Computed values

PBEsol ΔSCF on r2SCAN+rVV10 geometries run on clean Mo(110) surface, surface Mo atom (bonded to 10 Mo, and to Br of the adsorbate; level with the adsorbate-free surface's top heavy atom; one of 2 alike) beside intact adsorbed HBr, coverage 0.89 per nm² (remark: at best metastable, as a reacted form is lower) finished: core-level Mo 3d5/2 binding energy (from the Fermi level, calibrated to one measured line) = 227.72 eV, core-level Mo 3d5/2 binding-energy shift (relative to the substrate's own line) = -0.18 eV